Calculated properties

* Tl3TbBi2S6 (C2/m): HSE06 hybrid DFT (remark: 4f levels left out) calculated band gap 1.51 eV
* V3Se2S2 (C2/m): r2SCAN meta-GGA bulk modulus K 75 GPa
* Ti4CuC2S (P-6m2): r2SCAN meta-GGA real part of the relative permittivity at 633 nm 1.9, imaginary part of the dielectric function at 633 nm 15
* Fe2Pd9Zn (P4/mmm): r2SCAN meta-GGA worst-axis ρ0λ 13.9 ×10⁻¹⁶ Ω m², transport spin polarization 41 %